SiH2Cl adsorbed on Si-terminated tetragonal MoSi2(112) precovered with 16.9 F per nm², 1.24 nm² cell | optB88-vdW//rev-vdW-DF2 (remark: the same calculation in rev-vdW-DF2 missed its lab check on clean surfaces; the surface itself rearranges; the layer rearranges into a higher form than its reference, and a lower one may exist; the layer has a lower arrangement that the search missed; may include a further rebuilding of the surface) | formation energy (against SiH4(g), HCl(g) and H2(g)) -0.25 eV
CH₂OH adsorbed on the (110) face of molybdenum with an existing adlayer of 2.3 acac/nm², 1.75 nm² cell, acac: acetylacetonate | RPBE//rev-vdW-DF2 (remark: the same calculation in rev-vdW-DF2 missed its lab check on clean surfaces; the layer has a lower arrangement that the search missed) | formation energy (against CH4(g), H2O(g) and H2(g)) 1.99 eV
Si vacancy near the Al₂O₃/4H-SiC(0001) interface, 0.8 Å into the 4H-SiC from interface 1, the Si face, (0001), of 4H-SiC against Al2O3, at a site bonded to 3 C + 1 O, Fermi level at the VBM of 4H-SiC, against Si | HSE06 (remark: one site in one model; includes a wider rearrangement of the stack; a broken-symmetry spin state; not checked against measurements) | formation energy (charge -1) 9.74 eV
Sc(CH₃NCH₂)–ScSi(010) adsorption system (scandium/silicon surface termination, Miller indices in the c < a < b setting) | optB88-vdW//rev-vdW-DF2 (remark: the same calculation in rev-vdW-DF2 missed its lab check) | formation energy (against Sc(s), CH4(g), NH3(g) and H2(g)) 1.02 eV
O interstitial close to the Si(001)/HfSiO₄ interface, 0.8 Å into the amorphous HfSiO4 from interface 2, the lower (001) face of Si against HfSiO4, bonded to 2 Hf at charge 0, bonded to 1 Hf + 1 Si at charge -2, Fermi level at the VBM of Si, against O2 molecules | HSE06 (remark: one site in one model; the defect moves or rebonds away from this site; its depth differs with its charge; not checked against measurements) | formation energy (charge -2) -1.36 eV
SiH₂I adsorbed on the Cl-precovered (6.9 nm⁻²), Ni/Si-terminated NiSi(111) surface, in-plane cell area 1.16 nm² | r2SCAN+rVV10//rev-vdW-DF2 (remark: the same calculation in rev-vdW-DF2 missed its lab check on clean surfaces) | formation energy (against SiH4(g), HI(g) and H2(g)) -1.29 eV | change in adsorption energy from the clean surface (positive if weaker) 0.67 eV
N vacancy near the SiO₂/Al₀.₂₅Ga₀.₇₅N interface, polar faces of Al₀.₂₅Ga₀.₇₅N, 3.9 Å into the Al0.25Ga0.75N from interface 1, the metal face, (0001), of Al0.25Ga0.75N against SiO2, at a site bonded to 2 Al + 2 Ga, Fermi level at the VBM of Al0.25Ga0.75N, against N2 molecules | HSE06 (remark: one site in one model; includes a wider rearrangement of the stack; not converged with the cell's size; an unsure charge correction; not checked against measurements) | formation energy (charge +3) 0.34 eV
IrCl on the (111) surface of iridium precovered with 3.9 nitrogen atoms per nm², in-plane cell area 1.03 nm² | rev-vdW-DF2 (remark: this method missed its lab check on clean surfaces) | formation energy (against Ir(s), HCl(g) and H2(g)) 0.57 eV | change in adsorption energy from the clean surface (positive if weaker) 0.56 eV
Co(CO) adsorbed on Al/Co-terminated CoAl(110) precovered with 5.5 AlCl per nm², 0.91 nm² cell | optB88-vdW//rev-vdW-DF2 (remark: the same calculation in rev-vdW-DF2 missed its lab check on clean surfaces) | formation energy (against Co(s), CH4(g), H2O(g) and H2(g)) 1.03 eV | change in adsorption energy from the clean surface (positive if weaker) -0.81 eV
In_As in the vicinity of the HfO₂/InAs(001) (In-terminated) interface, 1.1 Å into the InAs from interface 2, the lower cation-terminated (001) face of InAs against HfO2, at a site bonded to 4 In, Fermi level at the VBM of InAs, against tetragonal In and grey As | HISS (remark: one site in one model; includes a wider rearrangement of the stack; its depth differs with its charge; a hybrid's energy for a metal is a doubtful reference; not checked against measurements) | formation energy (charge +1) 1.73 eV
a Ga vacancy near the interface of Al2O3 on As-terminated In0.5Ga0.5As(001), 8.4 Å into the In0.5Ga0.5As from interface 2, the lower As-terminated (001) face of In0.5Ga0.5As against Al2O3, at a site bonded to 4 As, Fermi level at the VBM of In0.5Ga0.5As, against α-Ga | r²SCAN (remark: one site in one model; not checked against measurements) | formation energy (charge -1) 3.63 eV | formation energy (charge -2) 3.65 eV | formation energy (charge -3) 4.04 eV
interstitial O in amorphous In-Zn oxide (In:Zn = 1:5), mean over sites, Fermi level at the conduction band minimum, against ½O2 | HSE06 (remark: a learned potential made the glass; not checked against measurements, and a related check on crystals missed) | formation energy (charge -2) -0.68 eV
N on O's site near the interface of amorphous Al2O3 on amorphous InGaZn4O7, 1.0 Å into the amorphous InGaZn4O7 from interface 1, at a site bonded to 1 Al + 2 Ga + 1 Zn, Fermi level at the VBM of amorphous InGaZn4O7, against N2 molecules and O2 molecules | HISS (remark: one site in one model; includes a wider rearrangement of the stack; not checked against measurements) | formation energy (charge +3) -0.52 eV | formation energy (charge +2) 0.82 eV | formation energy (charge +1) 2.87 eV
H interstitial close to the Si(001)/Si₄O₅N₂ interface, a-Si₄O₅N₂ at 4.3 Å from interface 1, q = +1 with 1 bonded N, q = -1 with 1 bonded Si, Fermi level at EV(Si), against gas-phase H₂ molecules | HISS (remark: one site in one model; its depth differs with its charge; not checked against measurements) | formation energy (charge +1) 0.47 eV
substitutional N on the O site in amorphous Ga-Zn-O (Ga:Zn = 1:1), at an O site with original bond lengths of 1.86 and 1.87 Å (Ga–O) and 1.93 Å (Zn–O), EF at the CBM, relative to ½N₂ and ½O₂ | r²SCAN (remark: a learned potential made the glass; not checked against measurements, and a related check on crystals missed; a single hole may be bound too weakly; one site in one model) | formation energy (charge 0) 4.48 eV
Ti(CH3)Cp2 adsorbed on N/Ti-terminated TiN(100) | optB88-vdW//rev-vdW-DF2 (remark: the same calculation in rev-vdW-DF2 missed its lab check) | formation energy (against Ti(s), CH4(g) and H2(g)) 9.21 eV
O monovacancy close to the am-Al₂O₃/beta-Ga₂O₃(2̄01) heterointerface, 3.1 Å into the amorphous Al2O3 from interface 1, at a site bonded to 3 Al, Fermi level at the VBM of β-Ga2O3, against O2 molecules | HISS (remark: one site in one model; a lower structure may be missing; not checked against measurements) | formation energy (charge +2) -3.99 eV
Ni(Me-amd) adsorbed on Al-terminated Ni2Al3(10-11), Me-amd: N,N'-dimethylacetamidinate | rev-vdW-DF2 (remark: this method missed its lab check) | formation energy (against Ni(s), CH4(g), NH3(g) and H2(g)) 2.02 eV
Ga on Hf's site near the interface of amorphous HfO2 on amorphous InGaZn4O7, 1.2 Å into the amorphous HfO2 from interface 2, at a site bonded to 6 O, Fermi level at the VBM of amorphous InGaZn4O7, against α-Ga and hcp Hf | HSE06 (remark: one site in one model; not converged with the cell's size; a hybrid's energy for a metal is a doubtful reference; not checked against measurements) | formation energy (charge -1) 7.72 eV
CCHCHCHC adsorbed on Al/Cu-terminated θ-CuAl₂(101) | optB88-vdW//rev-vdW-DF2 (remark: the same calculation in rev-vdW-DF2 missed its lab check) | formation energy (against CH4(g) and H2(g)) 6.87 eV
Cl interstitial in amorphous In-Ga-O (In:Ga = 1:1), where the charge -1 state is a chloride ion with Cl bound to one In at 2.46 Å and another at 2.66 Å, Fermi energy at the conduction band edge, relative to half a Cl₂ molecule | HISS (remark: a learned potential made the glass; not checked against measurements; one site in one model) | formation energy (charge -1) -0.59 eV
an O vacancy near the interface of amorphous Y2O3 on amorphous SiO2, 3.0 Å into the amorphous SiO2 from interface 1, at a site bonded to 2 Si, Fermi level at the VBM of amorphous Y2O3, against O2 molecules | r²SCAN (remark: one site in one model; not checked against measurements) | formation energy (charge +1) 4.95 eV | formation energy (charge 0) 4.90 eV
oxygen vacancy near the a-La₂O₃/a-HfO₂ interface, 5.7 Å into a-La₂O₃ from interface 1, 4 La neighbors (EF = E_VBM of a-La₂O₃, μ set by O₂ molecules) | HISS (remark: one site in one model; includes a wider rearrangement of the stack; not converged with the cell's size; not checked against measurements) | formation energy (charge -2) 16.11 eV
H at an O vacancy site in amorphous In W oxide with In and W in the atomic ratio 5:1, mean over 3 sites with 2 In around the site, Fermi level at the conduction band minimum, against ½O2 and ½H2 | HSE06 (remark: a learned potential made the glass; not checked against measurements; single trapped electrons weren't searched, and may be lower in hybrids) | formation energy (charge +1) 3.19 eV